| crystal | system | method | remark | result |
|---|---|---|---|---|
| Si(100)-(2×1), with one H on each dimer atom, carrying the product of Si-H* + Ru(dmpd)2 → Si-Ru(dmpd)* + Hdmpd (with further changes of bonds) | reaction RuH(dmpd)* + H2 → RuH2* + Hdmpd, 1.18 nm² periodic slab, gas held at 10 Pa | transition-state theory on r2SCAN+rVV10 | not checked against measurements; a higher saddle may lie on the way; includes a rearrangement of the surface; other bonds change too; the precursor's own reaction is doubtful; the product can fall back, so it assumes a further step that takes 1 s | lg(r$_{net}$ / s⁻¹) per site, competing pathways excluded, T = 150 °C -11.4; lg(r$_{net}$ / s⁻¹) per site, competing pathways excluded, T = 250 °C -7.8; lg(r$_{net}$ / s⁻¹) per site, competing pathways excluded, T = 350 °C -5.1; lg(r$_{net}$ / s⁻¹) per site, competing pathways excluded, T = 450 °C -3.3 |
| bare Ru(10-10) | reaction Ru(EtCp)2 → C14H17Ru* + H* (by C-H scission; Ru(EtCp)2 = bis(ethylcyclopentadienyl)ruthenium) at a full inhibitor layer of aniline (bound by aniline → C6H6N* + ½ H2; 3.3 per nm²), less one molecule per cell,, 0.92 nm² cell | optB88-vdW//r2SCAN+rVV10 | not checked against measurements; crowded by its periodic images; its electronic state is in doubt; r2SCAN+rVV10's magnetism here may be an artefact | surface reaction barrier starting from the adsorbed state 0.67 eV |
| amorphous Si$_3$N$_4$, surface groups: 4.3 NH$_2$/nm² + 4.3 NH/nm² | reaction N-H* + Ru(EtCp)2 → N-Ru(EtCp)* + EtCpH (Ru(EtCp)2 = bis(ethylcyclopentadienyl)ruthenium) at a full inhibitor layer of phenol (bound by phenol → C6H5O* + H*; 1.7 per nm²), less one molecule per cell,, A = 1.16 nm² per cell | optB88-vdW//r2SCAN+rVV10 | not checked against measurements; an unconfirmed saddle; its edge-sharing tetrahedra may be unusually reactive; one patch of a glass that a learned potential made; the slab has a lower form | apparent barrier (transition state vs. separated reactants) 0.82 eV; surface reaction barrier starting from the adsorbed state 2.32 eV; transition-state destabilization by the inhibitor (positive if raised), inhibited minus uninhibited surface at their respective best sites -0.47 eV |
| pristine cubic TaN(100), distorted | HfCl4 adsorbed on a full inhibitor layer of ethanol (bound by EtOH → C2H5O* + ½ H2; 7.8 per nm²), less one molecule per cell,, 1.54 nm² periodic slab, gas held at 10 Pa | transition-state theory on r2SCAN+rVV10 | not checked against measurements; its electronic state is in doubt; the adsorbed precursor has a lower state, perhaps behind a barrier; the ideal slab's distortion is peculiar to this cell; with estimated vibrations | log10(equilibrium coverage) of the molecularly adsorbed species at 250 °C, as a fraction of sites and with reactions neglected -9.6 |
| amorphous HfO$_2$ with 6.7 OH/nm² | reaction O-H* + Hf(NMe2)4 → O-Hf(NMe2)3* + HNMe2 (Hf(NMe2)4 = tetrakis(dimethylamido)hafnium) at a full inhibitor layer of phenylphosphonic acid (bound by PhPO3H2 + OH* → PC6H5O3* + H* + H2O; 3.3 per nm²), 1.19 nm² periodic slab, gas held at 10 Pa | transition-state theory on rev-vdW-DF2//r2SCAN+rVV10 | not checked against measurements; a lower path may exist; a surface atom is drawn up, over an unknown barrier; one patch of a glass that a learned potential made; with estimated vibrations | lg(r$_{net}$ / s⁻¹) per site, competing pathways excluded, T = 150 °C -28.5; lg(r$_{net}$ / s⁻¹) per site, competing pathways excluded, T = 250 °C -24.1; lg(r$_{net}$ / s⁻¹) per site, competing pathways excluded, T = 350 °C -21.1 |
| OH-covered wurtzite CoO(0001) (5.7 bridging OH/nm²) as a model for the native oxide on Co | reaction HfCp2Me2 → Hf(C5H5)2Me* + Me* (HfCp2Me2 = bis(cyclopentadienyl)dimethylhafnium), A = 1.40 nm² per cell | r2SCAN+rVV10 | not checked against measurements | ΔE$_{rxn}$ (separated reactants → adsorbed products, surface annealed) -1.56 eV |
| TiN(111) capped by 1 ML O in the next-layer N positions, with one in three O bearing H | reaction O-H* + CoCp(CO)2 → O-Co(CO)2* + CpH (CoCp(CO)2 = dicarbonyl(cyclopentadienyl)cobalt), A = 0.93 nm² per cell | rev-vdW-DF2//r2SCAN+rVV10 | r2SCAN+rVV10 missed its lab check on barriers; a structure isn't fully relaxed; an approximate top, which may be no true saddle; its electronic state is in doubt; the path was followed in a higher electronic state | surface reaction barrier starting from the adsorbed state 1.19 eV; apparent barrier (transition state vs. separated reactants) 0.35 eV |
| Mo (110), bare | (2,4-dimethylpentadienyl)(ethylcyclopentadienyl)ruthenium adsorbed, A = 1.12 nm² per cell | transition-state theory on optB88-vdW//r2SCAN+rVV10 | not checked against measurements; crowded by its periodic images; the adsorbed molecule has a nearly broken bond | activation energy of non-dissociative desorption at 250 °C (Arrhenius) 3.58 eV; lg(k$_{des}$/s⁻¹), molecular desorption, T = 150 °C -23.8; lg(k$_{des}$/s⁻¹), molecular desorption, T = 250 °C -15.6; lg(k$_{des}$/s⁻¹), molecular desorption, T = 350 °C -10.1; lg(k$_{des}$/s⁻¹), molecular desorption, T = 450 °C -6.2 |
| Co (0001), bare | reaction MoCl5 → MoCl5* (between the inhibitors) at a full inhibitor layer of ethanol (bound by EtOH → C2H5O* + ½ H2; 5.4 per nm²), 1.47 nm² periodic slab, gas held at 10 Pa | transition-state theory on r2SCAN+rVV10 | not checked against measurements; from a constrained structure, not a true saddle; the adsorbed precursor is ionized, so this holds only at about one per cell; the inhibitors move aside, over an unknown barrier; the top may be a constrained point on the way into the layer; with estimated vibrations | Arrhenius activation energy of the surface reaction starting from the adsorbed state at 400 °C 0.45 eV; log10(A / s⁻¹) for the reaction from the adsorbed state at 400 °C 12.2; decadic logarithm of the rate coefficient in s⁻¹ for reaction out of the adsorbed state at 400 °C 8.8; log10 of the forward rate per site in s⁻¹ at 400 °C, ignoring the reverse reaction 4.1 |
| amorphous WO$_3$ surface bearing 4.1 OH groups per square nanometer, a model of the native oxide on W metal | reaction MoCl5 → MoCl4* + Cl* at a full inhibitor layer of 3-hexyne (bound by hexyne + H* → C6H11*; 2.7 per nm²), A = 1.46 nm² per cell | optB88-vdW//r2SCAN+rVV10 | not checked against measurements; one patch of a glass that a learned potential made | ΔE$_{rxn}$ (separated reactants → adsorbed products) -1.06 eV |
| dried a-SiO$_2$ substrate with strained Si exposed at the surface and free OH at 1.4 groups/nm² | reaction Ru(EtCp)2 → RuC14H17* + H* (Ru(EtCp)2 = bis(ethylcyclopentadienyl)ruthenium) at a full inhibitor layer of butanethiol (bound by BuSH → C4H9S* + H*; 0.7 per nm²), 1.45 nm² periodic slab, gas held at 10 Pa | transition-state theory on rev-vdW-DF2//r2SCAN+rVV10 | not checked against measurements; from a constrained structure, not a true saddle; one patch of a glass that a learned potential made; the product can fall back, so it assumes a further step that takes 1 s; the slab has a lower form; with estimated vibrations | lg(r$_{net}$ / s⁻¹) per site, competing pathways excluded, T = 150 °C -19.1; lg(r$_{net}$ / s⁻¹) per site, competing pathways excluded, T = 250 °C -18.6; lg(r$_{net}$ / s⁻¹) per site, competing pathways excluded, T = 350 °C -18.2 |
| Cu (111), bare | reaction RuO4 → RuO3* + O* at a full inhibitor layer of butyl(dimethylamino)dimethylsilane (bound by SiMe2(nBu)(NMe2) → SiC8H20N* + ½ H2; 1.3 per nm²), 1.48 nm² periodic slab, gas held at 10 Pa | transition-state theory on rev-vdW-DF2//r2SCAN+rVV10 | not checked against measurements; the product can fall back, so it assumes a further step that takes 1 s; with estimated vibrations | lg(r$_{net}$ / s⁻¹) per site, competing pathways excluded, T = 150 °C -13.1; lg(r$_{net}$ / s⁻¹) per site, competing pathways excluded, T = 250 °C -10.4; lg(r$_{net}$ / s⁻¹) per site, competing pathways excluded, T = 350 °C -8.6 |
| bare amorphous Al2O3 | reaction HfCl4 → HfCl3* + Cl* at a full inhibitor layer of aniline (bound by aniline → C6H6N* + H*; 2.7 per nm²), 1.11 nm² cell, gas at 10 Pa | transition-state theory on r2SCAN+rVV10 | not checked against measurements; one patch of a glass that a learned potential made; with estimated vibrations | log10(A / s⁻¹) for the reaction from the adsorbed state at 250 °C 13.1; decadic logarithm of the rate coefficient in s⁻¹ for reaction out of the adsorbed state at 250 °C -5.2 |
| W (110), bare | MoCl5 adsorbed on a full inhibitor layer of FC6H4NH2 (bound by FC6H4NH2 → C6H5NF* + ½ H2; 2.7 per nm²), less one molecule per cell,, A = 1.48 nm² per cell | rev-vdW-DF2//r2SCAN+rVV10 | not checked against measurements | non-dissociative adsorption energy (negative if bound) -4.65 eV |
| amorphous MoO$_3$, OH coverage 4.1 nm⁻² (native MoOx model) | tetrakis(dimethylamido)hafnium adsorbed on a full inhibitor layer of bis(dimethylamino)dimethylsilane (bound by SiMe2(NMe2)2 + H* → SiC4H12N* + C2H7N; 2.0 per nm²), less one molecule per cell,, A = 1.46 nm² per cell | optB88-vdW//r2SCAN+rVV10 | not checked against measurements; its electronic state is in doubt; one patch of a glass that a learned potential made | non-dissociative adsorption energy (negative if bound) -2.13 eV |
| amorphous InGaZnO4 with 6.9 OH per nm² | reaction [C6H5N]H* + Ru(EtCp)2 → [C6H5N]Ru(EtCp)* + EtCpH (Ru(EtCp)2 = bis(ethylcyclopentadienyl)ruthenium) at a full inhibitor layer of aniline (bound by aniline + OH* → C6H6N* + H2O; 4.3 per nm²), 1.16 nm² cell | rev-vdW-DF2//r2SCAN+rVV10 | not checked against measurements; from a constrained structure, not a true saddle; its electronic state is in doubt; one patch of a glass that a learned potential made; the slab has a lower form | apparent barrier (transition state vs. separated reactants) 5.52 eV; surface reaction barrier starting from the adsorbed state 6.19 eV |
| Cu2O(100) with 5.6 bridging OH per nm² (a model of copper's native oxide), carrying the product of O-H* + Ru(acac)2(CO)2 → O-Ru(acac)(CO)2* + Hacac | H2 adsorbed, A = 1.43 nm² per cell | transition-state theory on optB88-vdW//r2SCAN+rVV10 | not checked against measurements; the precursor's own reaction is doubtful; the reference surface relaxed to a lower form | activation energy of non-dissociative desorption at 250 °C (Arrhenius) 0.42 eV; lg(k$_{des}$/s⁻¹), molecular desorption, T = 150 °C 10.5; lg(k$_{des}$/s⁻¹), molecular desorption, T = 250 °C 11.5; lg(k$_{des}$/s⁻¹), molecular desorption, T = 350 °C 12.1; lg(k$_{des}$/s⁻¹), molecular desorption, T = 450 °C 12.6 |
| NiSi(010) without adsorbates, in the Pnma convention that takes b as the shortest axis | MoO2Cl2 adsorbed on a full inhibitor layer of (dimethylamino)trimethylsilane (bound by SiMe3(NMe2) → SiC5H14N* + ½ H2; 0.9 per nm²), 1.13 nm² periodic slab, gas held at 10 Pa | transition-state theory on r2SCAN+rVV10 | not checked against measurements; the slab has a lower form; with estimated vibrations | log10(equilibrium coverage) of the molecularly adsorbed species at 400 °C, as a fraction of sites and with reactions neglected 0.0 |
| hydroxylated rutile SnO$_2$(110) carrying 4.7 terminal OH per nm² and 4.7 bridging OH per nm² | reaction C3H9OSi* + H* → C3H10OSi at a full inhibitor layer of (dimethylamino)trimethylsilane (bound by SiMe3(NMe2) + H* → SiC3H9* + C2H7N; 2.3 per nm²), A = 1.29 nm² per cell | transition-state theory on ωB97M-V//r2SCAN+rVV10 | r2SCAN+rVV10 missed its lab check on layers' densities and losses; sensitive to the slab's thickness | E$_a$,des of the gaseous product at 250 °C (Arrhenius) 2.16 eV; common logarithm of k$_{des}$ in s⁻¹ for the volatile product at 250 °C -2.0 |
| hydroxylated monoclinic ZrO$_2$($\bar{1}$11) with 4.5 bridging OH nm⁻² | reaction Zr(NMe2)4 → Zr(NMe2)3* + NMe2* (Zr(NMe2)4 = tetrakis(dimethylamido)zirconium) at a full inhibitor layer of acetylacetone (enol) (bound by Hacac + OH* → C5H7O2* + H2O; 3.0 per nm²), 1.33 nm² periodic slab, gas held at 10 Pa | transition-state theory on rev-vdW-DF2//r2SCAN+rVV10 | not checked against measurements; from a constrained structure, not a true saddle; the final products' energy is unknown; with estimated vibrations | lg(r$_{net}$ / s⁻¹) per site, competing pathways excluded, T = 150 °C -51.9; lg(r$_{net}$ / s⁻¹) per site, competing pathways excluded, T = 250 °C -43.6; lg(r$_{net}$ / s⁻¹) per site, competing pathways excluded, T = 350 °C -37.9 |
| bare CoSi$_2$(111) with the surface stacking sequence Si/Co/Si | HfCl4 adsorbed on a full inhibitor layer of aniline (bound by aniline → C6H6N* + H*; 3.6 per nm²), 1.10 nm² periodic slab, gas held at 10 Pa | transition-state theory on r2SCAN+rVV10 | not checked against measurements; with estimated vibrations | log10(equilibrium coverage) of the molecularly adsorbed species at 250 °C, as a fraction of sites and with reactions neglected -7.2 |
| amorphous Ta$_2$O$_5$ at an OH density of 4.7 per nm² on which Mo(C$_6$H$_6$)$_2$ has bound as O-Mo(C$_6$H$_6$)(C$_6$H$_6$·H)* by taking H from a surface O-H* | reaction Mo(C6H6)(C6H6·H)* + H2 → MoH(C6H6)(C6H6·H)* + H* (with that H on an atom that held the fragment), A = 1.27 nm² per cell | optB88-vdW//r2SCAN+rVV10 | not checked against measurements; a product has no bond to the surface, and might desorb; one patch of a glass that a learned potential made; other bonds change too; the slab has a lower form | ΔE$_{rxn}$ (separated reactants → adsorbed products) 0.07 eV |
| hydroxylated wz-ZnO(0001) slab with a bridging OH surface density of 5.6 nm⁻² | reaction [C4H9S]* + Ru(EtCp)2 → EtCp* + [C4H9S]Ru(EtCp) (Ru(EtCp)2 = bis(ethylcyclopentadienyl)ruthenium) at a full inhibitor layer of butanethiol (bound by BuSH + OH* → C4H9S* + H2O; 5.5 per nm²), less one molecule per cell,, 1.44 nm² periodic slab, gas held at 10 Pa | transition-state theory on optB88-vdW//r2SCAN+rVV10 | not checked against measurements; from a constrained structure, not a true saddle; the final products' energy is unknown; the polar slab has an unscreened field; with estimated vibrations | lg(r$_{net}$ / s⁻¹) per site, competing pathways excluded, T = 150 °C -57.9; lg(r$_{net}$ / s⁻¹) per site, competing pathways excluded, T = 250 °C -47.1; lg(r$_{net}$ / s⁻¹) per site, competing pathways excluded, T = 350 °C -39.8 |
| bare Rh(111) | MoF6 adsorbed, 0.99 nm² cell | transition-state theory on r2SCAN+rVV10 | r2SCAN+rVV10's magnetism here may be an artefact | activation energy of non-dissociative desorption at 250 °C (Arrhenius) 1.50 eV; log10(A$_{des}$ / s⁻¹) for molecular desorption at 250 °C 15.5; lg(k$_{des}$/s⁻¹), molecular desorption, T = 150 °C -2.3; lg(k$_{des}$/s⁻¹), molecular desorption, T = 250 °C 1.1; lg(k$_{des}$/s⁻¹), molecular desorption, T = 350 °C 3.4; lg(k$_{des}$/s⁻¹), molecular desorption, T = 450 °C 5.1 |